Calculated properties

Formula	Symmetry	Case	Functional	Remark	Result
interstitial-type H defect near the interface of an orthorhombic Hf0.5Zr0.5O2(100) layer on non-crystalline SiO2	-	4.1 Å into the orthorhombic Hf0.5Zr0.5O2 from interface 1, bonded to 1 O at charge +1, bonded to 1 Hf + 1 Zr at charge -1	r2SCAN	one site in one model; the same calculation in HSE06 missed its lab check	transition level above valence band of orthorhombic Hf0.5Zr0.5O2 (+1/-1) 3.07 eV
adsorbed CCCHCO on Mo(110)	-	-	rev-vdW-DF2	-	net Bader charge on the adsorbate -2.15 e; work function change on adsorption (one adsorbate per 1.12 nm²) -0.06 eV; highest harmonic wavenumber of the adsorbate 3046 cm-1
bare a-InGaZnO4	-	surface Ga atom (bonded to 4 O; 1.2 Å below the surface's top heavy atom; one of 4 alike)	r²SCAN+rVV10	one small patch, and a learned potential made the glass	shortest bond length Ga-O 1.78 Å; longest bond length Ga-O 1.92 Å
amorphous mixed oxide of indium, gallium and zinc in the atomic proportions 1:1:2	-	O atom (bonded to 1 In, 1 Ga and 1 Zn; to 2 In and 1 Ga without the defect; 2.94 Å from the defect) at an O vacancy holding one H (charge -1; as H on metal; the missing O was bonded to 3 In and 1 Zn; nearest metals Zn at 1.9 Å, In at 2.2 Å, In at 2.6 Å, In at 3.1 Å and Zn at 3.7 Å)	HSE06 on r²SCAN geometries	such values missed their lab check; a learned potential made the glass; metals trap two of the electrons, and in HSE06 such forms are almost never as stable as charge +1; includes a lasting rearrangement of the glass	quadrupole coupling C_Q of ¹⁷O 4.77 MHz
pristine Ru(0001)	-	C atom (bonded to 2 H, O and C) of intact adsorbed SiMe3(OEt), adsorbed at a surface density of 0.99 × 10¹⁴ per cm²	r²SCAN on r²SCAN+rVV10 geometries	at best metastable, as a reacted form is lower	Bader charge of C (ground state) 0.42 e; Bader charge of C (with the core hole, counting its charge) -0.61 e; adsorbate's gain of Bader electrons with the core hole (which overstates the charge transfer) 0.43
clean (100)-oriented TiN surface	-	reaction [C4H10O3Si]H* + MoO2Cl2 → [C4H10O3Si]MoOCl2(OH)* at a full inhibitor layer of butyltrihydroxysilane (bound by Si(nBu)(OH)3 → SiC4H11O3* + ½ H2; 5.6 per nm²), simulation cell cross-section 1.78 nm²	r²SCAN+rVV10	-	Bader charge of the reacting H atom at the transition state 0.61 e; Bader charge of the reacting Mo atom at the transition state 2.26 e
tetragonal (P42/nmc) Hf0.5Zr0.5O2 with Y on 12.5% of the cation sites and Nb on 12.5% of the cation sites	-	stress-free, one quasi-random Hf12Zr12Y4Nb4O64 cell	LDA	not checked against measurements	shortest edge of the pseudocubic cell 5.046 Å; middle edge of the pseudocubic cell 5.061 Å; longest edge of the pseudocubic cell 5.111 Å
zincblende AlAs	F-43m	Bi-on-As substitution	DD-RSH-CAM	-	highest stable charge 1 e; lowest stable charge 0.00 e
Σ9 (7 7 10)/(-1 -1 14)[1-10] asymmetric tilt grain boundary in bcc W	-	-	RPBE	the same calculation in r2SCAN missed its lab check	grain boundary energy 2.571 J/m²
gaseous Al2I6 in the saturated vapor over solid Al2I6	-	molecular solid, P21/c, 2 f.u. per primitive cell	PBE0-D4//rev-vdW-DF2	the same calculation in rev-vdW-DF2 missed its lab check on differences between like compounds; melting and decomposition are ignored; a very soft mode may overstate the entropy and pressure	mole fraction (at the temperature where the vapor pressure is 1 Torr) 0.86
quartz (SiO2)	P3221	Ga-on-Si substitution, overall spin moment 2 μB when the defect charge is +1, 1 μB when it is 0, metastable arrangement when it is 0	HSE06	from an extrapolated curve; such barriers missed their lab check, and real ones can be far lower	classical capture barrier from the configuration-coordinate curves (hole capture at charge 0) 0.17 eV; Marcus capture barrier (hole capture at charge 0) 0.18 eV
gas-phase reaction CdEt2 → CdHEt + C2H4	-	-	CCSD(T)//PBE0-D3(BJ)	not checked against measurements	reaction enthalpy at 298 K 90.1 kJ/mol